DFT results

| crystal | system | functional | remark | result |
|---|---|---|---|---|
| an isolated pair of neutral Ag and Cd atoms | lowest electronic state found, classical scattering by the repulsive part of the potential, by centre-of-mass energy | scalar-relativistic ωB97M-V | not checked against measurements | MTCS at 100 eV 5.40 Å²; MTCS at 300 eV 3.45 Å²; MTCS at 1000 eV 1.91 Å²; MTCS at 3000 eV 1.05 Å² |
| AlCl3 on clean amorphous Al2O3 | not dissociated, surface concentration 0.90E14 cm-2 | ωB97M-V//r2SCAN+rVV10 | not checked against measurements; partly dissociated, with a bond stretched by over 18%; one small patch, and a learned potential made the glass; counts from the monomer, though the vapour can be largely dimers; a bond of the surface opens | binding energy to the surface (negative if bound) -3.52 eV |
| Cd-doped m-ZrO2 (P21/c), 9.38 cat% Cd, with 4.69% compensating O vacancies | fully relaxed, single Zr29Cd3O61 SQS | PBEsol | not checked against measurements; the polar phase is strongly distorted | energy relative to the polar orthorhombic Pca2_1 phase -43.1 meV per formula unit |
| [1-10] asymmetric tilt boundary Σ9 (5 5 11)/(1 1 13) in fcc-Cu | - | RPBE | the same calculation in r2SCAN missed its lab check; may depend on the cell's size | EGB 0.554 J/m2 |
| pristine Ru(0001) | O atom (in C4O4W; bonded to C, and to Ru of the surface; one of 2 alike) of the adsorbed product of the step W(CO)5* → W(CO)4* + CO* (earlier: W(CO)6 dissociates at its bond to CO), coverage = 0.99/nm2 | r2SCAN on r2SCAN+rVV10 geometries | the product may have lower forms | Bader atomic charge q(O) in the electronic ground state -1.14 e; Bader charge on core-ionised O, counting the hole's positive charge -0.76 e; Bader electron gain ΔN of the adsorbate in response to core ionization (overestimates the transferred charge) 0.89; CLS_max − CLS_min for O 1s over like atoms (initial state) 0.09 eV |
| a-InGaZnO4 (cooling rate 3 K/ps) | O atom (bonded to 1 In, 1 Ga and 2 Zn; 2.91 Å from the defect) at an O vacancy holding two H (charge +2; as one H on metal and a hydroxyl; the missing O was bonded to 1 In, 1 Ga and 1 Zn; nearest metals In at 2.0 Å, Ga at 2.0 Å, Zn at 2.5 Å, Zn at 2.9 Å and Ga at 2.9 Å) | HSE06 on r2SCAN geometries | such values missed their lab check; a learned potential made the glass | ¹⁷O quadrupolar coupling constant C_Q -2.76 MHz |
| gaseous Si(OH)2 | name: dihydroxosilicon | ωB97M-V//ωB97X-D3(BJ) | not checked against measurements | VIE 9.74 eV; adiabatic ionisation potential (AIP) 9.12 eV |
| amorphous In-Ga-Zn oxide (In:Ga:Zn = 1:1:2) | In atom (with a share of the trapped electrons; neighbours O at 2.17, 2.18 and 2.28 Å; nearest metal Zn at 2.75 Å; 3.66 Å from the defect) at interstitial H (charge -1; as a hydroxyl; nearest metals Zn at 2.5 Å, Zn at 2.5 Å, Zn at 2.6 Å, Ga at 2.7 Å and In at 2.8 Å) | r²SCAN | not checked against measurements; a learned potential made the glass; metals trap two of the electrons, and in HSE06 such forms are almost never as stable as charge +1; includes a lasting rearrangement of the glass; without the cell's charged background, about 0.2 eV higher per unit of positive charge; with the core hole its sign may differ | initial-state In 1s binding energy relative to the average for indium in the defect-free film 0.48 eV; In 1s binding energy shift without final-state effects, relative to the same atom in the absence of the defect 0.36 eV |
| H-passivated Si(001)-(2×1) with −1.5% biaxial in-plane strain | reaction Ge (second layer) + Si (top layer) → Ge (top layer) + Si (second layer) (direct exchange between the top two layers; the two bonded atoms swap places directly, with no adatom or vacancy to help), periodic surface cell, 2.29 nm² | r2SCAN+rVV10 | - | zero-point correction to ΔE_rxn -0.01 eV |
| amorphous multicomponent oxide with In, Ga and Zn cations in a mole ratio of 4:1:1 | In atom (bonded to 6 O at 2.05 to 2.38 Å), defect-free, melt-quenched sample 4 | r2SCAN with semicore states | such values missed their lab check, which had only other elements; a learned potential made the glass; the sign means little, as η is near 1 | ¹¹⁵In quadrupolar coupling constant C_Q -167 MHz |
| amorphous Si3N4 with 4.3 NH2 and 4.3 NH per nm² | WF6 adsorbed on a full inhibitor layer of acetylacetone (enol) (bound by Hacac + NH2* → C5H7O2* + NH3; 3.4 per nm²), 1.16 nm² cell, gas at 10 Pa | transition-state theory on optB88-vdW//r2SCAN+rVV10 | not checked against measurements; one patch of a glass that a learned potential made; the slab has a lower form; with estimated vibrations | common logarithm of the fraction of sites occupied by the intact molecule at equilibrium at 400 °C, disregarding reactions -9.1 |
| third intermediate in the aqueous oxidation of the Ge-H bond of GeF3-H by HO2⁻ | 3 further explicit waters, etchant at 1 mol/L, multistep oxidation; at this point: adduct | ωB97M-V/SMD//B3LYP-D4 | - | Ge-H WBO (bond to leaving group) 0.83; q_IAO(central Ge) 1.54 e; q_IAO(leaving H) -0.18 e |